Calculated properties

[DFT-LDA] Mg6 S5 Te1 in C2 (remark: doubtful): hole mass (harmonic mean over directions) = 0.957 m_e
[r2SCAN meta-GGA] Cl2 I1 Li1 in P6₃/mmc: hole mass (harmonic mean over directions) = 0.926 m_e, median energy of the optical transitions = 6.450 eV
[r2SCAN meta-GGA] I4 Li2 Mg1 in Imma (remark: doubtful): hole mass (harmonic mean over directions) = 0.883 m_e
[r2SCAN meta-GGA] As2 Cs2 Cu1 K1 Rb2 in R3̄m: hole mass (harmonic mean over directions) = 1.655 m_e
[rVV10] Ba1 Bi1 F1 Te2 in C2/m: hole mass (harmonic mean over directions) = 1.187 m_e
[r2SCAN meta-GGA] F4 H1 K5 in R3̄m: hole mass (harmonic mean over directions) = 4.247 m_e
[PBEsol+D3] Ga7 In1 S1 Se7 in P3m1, at 4.5 GPa: hole mass (harmonic mean over directions) = 0.213 m_e
[r²SCAN+D3(BJ)] monoclinic benzene (C₆H₆) in P2₁/c, -3% biaxial strain in the (001) plane (remark: doubtful): hole mass (harmonic mean over directions) = 2.159 m_e
[SCAN] LiMgFeO3 in Imm2 (remark: doubtful): hole mass (harmonic mean over directions) = 1.486 m_e
[r²SCAN+D3(BJ)] ordered W₀.₇₅Mo₀.₂₅S₂ in Imm2, -3% biaxial strain in the (010) plane: hole mass (harmonic mean over directions) = 0.814 m_e, energy relative to the unstrained cell = 33.37 meV/atom, mean in-plane stress, positive in tension = -10.29 GPa
[rev-vdW-DF2] C6H4ClNO in P21 (remark: doubtful): hole mass (harmonic mean over directions) = 2.954 m_e
[rVV10] As1 C1 Cl1 in I4mm, at 1.5 GPa (remark: doubtful): hole mass (harmonic mean over directions) = 0.941 m_e
[r2SCAN meta-GGA] In2 N6 Sc3 Y1 in Amm2, -2.4% biaxial strain in the (001) plane (remark: doubtful: two programs disagree under PBEsol): hole mass (harmonic mean over directions) = 0.606 m_e
[r2SCAN meta-GGA] Cu2ScInS4 in P2221 (remark: doubtful): hole mass (harmonic mean over directions) = 1.809 m_e
[r²SCAN+D3(BJ)] C2H4S2 in Pna21, +2.25% shear strain between [010] and [100]: hole mass (harmonic mean over directions) = 2.834 m_e, shear stress = 0.044 GPa
[r2SCAN meta-GGA] Ga3 O12 Sc3 W1 in R3: hole mass (harmonic mean over directions) = 2.778 m_e